Calculated properties

With r²SCAN, we obtain for AlNb4TiC2 (P-6m2) a volume of 14.9 Å³ per atom.

With SevenNet-l3i5 (machine-learned potential), we obtain for BiVZr (I4/mmm) (remark: without LO-TO splitting) a maximum zone-center phonon frequency (no LO-TO splitting) of 165 cm⁻¹.

Calculations on GaCr4 (I4/m) with r²SCAN (remark: without LO-TO splitting) yield a maximum zone-center phonon frequency (no LO-TO splitting) of 344 cm⁻¹.

Calculations on ordered BaMgSe0.5S1.5 (Pmm2) with GGA-PBEsol yield a volume of 25.4 Å³ per atom.

With HSE, we obtain for ZrCu2SeS2 (Cm) an average distance between S and its 4 nearest neighbours of 2.436 Å and an average distance between Se and its 4 nearest neighbours of 2.565 Å.

With MACE-MPA-0 (machine-learned potential), we obtain for Cu6InSn (P-6m2) (remark: without LO-TO splitting) a maximum zone-center phonon frequency (no LO-TO splitting) of 196 cm⁻¹.

With GGA-PBEsol, we obtain for Al2HgInZn2 (P4mm) (remark: doubtful) a D(E) averaged from about 0.4 eV below to about 0.4 eV above EF of 0.321 states/eV per atom.

With r²SCAN, we obtain for chalcopyrite AlAgS2 (I-42d) an E_f of -0.92 eV atom⁻¹.

Calculations on AlHfY (P4/nmm) with MACE-MPA-0 (machine-learned potential) (remark: without LO-TO splitting) yield a maximum zone-center phonon frequency (no LO-TO splitting) of 247 cm⁻¹.

With r²SCAN, we obtain for Ga5N3Sb2 (R3m) (remark: without LO-TO splitting) a maximum zone-center phonon frequency (no LO-TO splitting) of 706 cm⁻¹.

With r²SCAN+D3(BJ), we obtain for ordered Mg0.25Zn0.75S0.5Se0.5 (R3m) (uniaxial strain ε = -1% along [0001]) a calculated E_gap of 2.16 eV.

With r²SCAN, we obtain for Zn5Mo (Cmmm) a calculated E_gap of 0.00 eV.

Calculations on InRh2Y2 (Immm) with HSE yield an E_f of -0.96 eV atom⁻¹.

With HSE, we obtain for Lu3LaS8 (P1) a calculated lowest direct bandgap of 3.054 eV and a harmonic mean of the directional hole effective masses of 0.967 m_e.

Calculations on ordered Al0.5In0.5O (I4mm) with GW (G0W0 from PBEsol) yield a calculated E_gap of 3.66 eV.

With GGA-PBEsol, we obtain for AuKCsP (Ama2) (remark: doubtful) a ⟨ε∞⟩ of 7.289 and a long-wavelength index of refraction (isotropic average) of 2.700.

With GGA-PBEsol, we obtain for LiScSn2O6 (R3) a volume of 11.5 Å³ per atom.

Calculations on V3B2 (P4/mbm) with GGA-PBEsol yield a calculated E_gap of 0.00 eV. Experimentally, it has a band gap of 0 eV (metallic, no gap).

Calculations on Mn6CoMg3O16 (P3m1) with SevenNet-l3i5 (machine-learned potential) (remark: not the ground state) yield a polycrystalline transverse sound velocity of 3.537 km/s and a θD from the mean sound velocity of 535.5 K.

Calculations on NbCdBr4 (C2/m) (on the lattice of NbCdI4) with HSE06+D3(BJ) yield a D(E) averaged from about 0.2 eV below to about 0.2 eV above EF of 0.434 states/eV per atom.

Calculations on CsLiMnTe2 (I-4m2) with r²SCAN (remark: not the ground state; without LO-TO splitting) yield a maximum zone-center phonon frequency (no LO-TO splitting) of 312 cm⁻¹.

With GGA-PBEsol, we obtain for AgPdO2 (C2/m) a modulus of rigidity (Hill average) of 28.95 GPa, an E_Hill of 78.37 GPa, a VRH Poisson's ratio of 0.353, a polycrystalline P-wave velocity of 4.091 km/s and a polycrystalline transverse sound velocity of 1.948 km/s.

Calculations on ordered Cd0.2Hg0.4Zn0.4Se (Imm2) with DFT-LDA (remark: doubtful: it includes the strain energy of another functional's geometry) yield an E_f of -0.43 eV atom⁻¹.

Calculations on TiTa2C3 (P4/nmm) with r²SCAN+SOC yield a D(E) averaged from about 0.4 eV below to about 0.4 eV above EF of 0.278 states/eV per atom.